Simulation summary

At the HSE06+D3 level, rhombohedral HfOI₂ (space group R3m) (P = 1.5 GPa) shows a calculated electronic band gap of 1.9 eV. Experimentally, SiC (3C, F-43m) has a smallest direct gap of 6.0 eV (298 K). At the r²SCANh level, 24R-SiC (space group R3m) shows a calculated minimum direct band gap of 3.884 eV. At the r2SCAN meta-GGA level, Mg4CdHgS6 (space group P2/m) shows a ΔHf of -1.2 eV/atom. According to DFT-LDA, triclinic C₂₆H₂₆S₂ (space group P-1) (P = 1 GPa) has a calculated electronic band gap of 2.2 eV. According to DFT (PBEsol), trigonal Eu₂ZnH₆ (space group P-3m1) has a softest optical mode frequency at q = 0 (negative if unstable) of 104.7 cm-1. According to rev-vdW-DF2, trigonal WHfS₂Te₂ (space group P-3m1) (-1.5% equibiaxial strain in (0001), other strain components zero) has a density of states within about 0.4 eV of the Fermi energy of 0.410 states/eV per atom and a ⟨σ∥⟩ (tension positive) of -2.388 GPa. At the DFT (PBEsol) level, Yb2CN2Cl2 (space group C2/m) shows a volume of 17 Å³/atom. At the DFT (PBEsol) level, HgZn7S7Se (space group P3m1) (remark: doubtful: the gap is so narrow that the bands may be inverted) shows a hole conductivity effective mass (directional harmonic mean) of 0.255 m₀. According to MACE-MPA-0 (machine-learned potential), orthorhombic W₃VSi₈ (space group Cmmm) has a volume of 13 Å³/atom. According to r²SCAN+SOC, cubic Sr₂MnTaO₆ (space group Fm-3m) has a density of states within about 0.2 eV of the Fermi energy of 0.164 states/eV per atom, a maximum atom-resolved spin moment of 3.716 Bohr magnetons and a maximum on-site orbital magnetic moment (absolute value) of 0.014 Bohr magnetons. According to PBE+U, tetragonal SrEu₉Si₆ (space group I4/m) has a magnetic moment per atom of 4.0 μB/atom. According to r²SCAN+D3(BJ), trigonal ordered Mg₀.₅Cd₀.₅BeTe₂ (space group P3m1) has a calculated minimum direct band gap of 2.086 eV.